{"compound": "WTaKO6", "space_group": "Ima2", "method": "r2SCAN shifted to the HSE06 gap", "refractive index at long wavelengths": 1.99, "electronic permittivity": 3.96, "refractive index at 589 nm": 2.05, "birefringence at long wavelengths": 0.053, "birefringence at 589 nm": 0.063, "Abbe number": 23}